Formula  Symmetry  Case  Method  Remark  Surface energy per unit area [J/m²]
TiPd5Cu2  I4/mmm  (100) surface, 9.8 Å film  PET-MAD-S 1.6 (machine-learned potential)  -  1.89
LiTaRuSi  F-43m  (110) surface, 14.8 Å film  vdW-DF-cx  doubtful: it includes the strain energy of another functional's geometry  2.55
Cu4Si(110) surface  I4/m, #87  4.0 Å film  rev-vdW-DF2  doubtful: it includes the strain energy of another functional's geometry  1.85
Ba7Sr4Ca(10-10) surface  P-3m1, #164  11.7 Å film  LDA  doubtful: it includes the strain energy of another functional's geometry  0.65
Mg3IrGa3Ge2(10-10) surface  P-62m, #189  11.8 Å film  MACE-MPA-0 (machine-learned potential)  -  0.69
Nb3IrPt2(110) surface  P4/mmm, #123  4.0 Å film  HISS  doubtful: it includes the strain energy of another functional's geometry  2.81
Sr3Al2Si2(010) surface  Immm, #71  4.8 Å film  HSE06  doubtful: it includes the strain energy of another functional's geometry  0.77
Hf5Ru4Ni  P4/mmm  (110) surface, 6.8 Å film  MACE-MPA-0 (machine-learned potential)  -  1.97